We ran r2SCAN meta-GGA on a neutral C vacancy defect (site 1 of 3) in C5Hf8 (#166) (simulation box of 26 atoms) and found that its density of states within about 0.4 eV of the Fermi level is 0.454 states/eV per atom. We ran DFT-LDA on the (001) surface of LaYO3 (C2/m) (11.4 Å film) and found that its mean distance to the nearest neighbour is 2.246 Å, its distance between the film's outermost nuclei is 10.31 Å and its shortest distance between two atoms is 2.206 Å. We ran optB88-vdW on the (100) surface of TaWN2 (Imm2) (8.7 Å film) (remark: doubtful: it includes the strain energy of another functional's geometry) and found that its surface energy is 2.6 J/m². When a Mn-on-Al substitution (site 2 of 3) in ordered Ga0.5Al0.5N (#156) (1-in-12 replacement) is calculated with r2SCAN meta-GGA, the substitution energy is 3.4 eV.